Within r²SCAN, TiV2C2 (Immm, No. 71) is found to have a mean atomic volume of 11.1 Å^3/atom.

The Ge_Se defect (site 2 of 3) in ZrSe3 (zirconium triselenide) (P2_1/m, No. 11) (substitution level 1/24) was studied in r²SCAN (remark: doubtful: it includes the strain energy of another functional's geometry), where its ΔE_sub equals 1.46 eV.

Within BEEF-vdW, the neutral V_Ag defect (site 1 of 2) in LaAg4Zn8 (C2/m, No. 12) (supercell size: 26 atoms, reference: pure elements) (remark: doubtful: it includes the strain energy of another functional's geometry) is found to have a formation energy of 0.03 eV.

LaCoBC (Cc) was studied in HSE (remark: doubtful: it includes the strain energy of another functional's geometry), where its mixing enthalpy with respect to Cc LaCoC2 and Cc LaCoB2 equals 7.703 meV/atom.

A 2D form of Pt2STe3 was studied in r²SCAN, where its calculated largest gap near EF equals 0.558 eV and its calculated ε(lowest unoccupied) − ε(highest occupied) equals 0.558 eV.

The (110) surface of NiVO4 (C2/m) (10.5 Å film) was studied in GGA-PBEsol, where its net magnetization equals 0.06 μB/atom.

A (010) slab of CrRu2 (Pnma, No. 62) (8.0 Å thick film) was studied in r²SCAN (remark: doubtful: a missing or small moment may come from starting with too little spin, or none), where its surface energy per unit area equals 2.95 J m⁻².

Within BEEF-vdW, a 2D form of Re2SeTe3 (P-1, No. 2) (2 layers thick) is found to have an IP of 4.95 eV.